Task: estimate the r²SCAN result for a sheet of Nb2Pt2Se3STe4 (remark: doubtful: a reported test of magnetic order or of stability may not show what is said of it).
Answer: ΔE_mix vs. isostructural 2D NbPtSe₂Te₂ and 2D NbPtS₂Te₂ -7.000 meV atom⁻¹